When an O atom (bonded to 1 In, 1 Ga and 1 Zn; 3.45 Å from the defect) at interstitial H (charge -1; as a hydroxyl; nearest metals Ga at 2.5 Å, Ga at 2.5 Å, Ga at 2.8 Å, Ga at 2.9 Å and In at 3.0 Å) in amorphous InGaZnO4 is calculated with HSE06 on r²SCAN geometries (remark: such values missed their lab check; a learned potential made the glass; metals trap two of the electrons, and in HSE06 such forms are almost never as stable as charge +1; includes a lasting rearrangement of the glass), the C_Q(¹⁷O) is 5.40 MHz.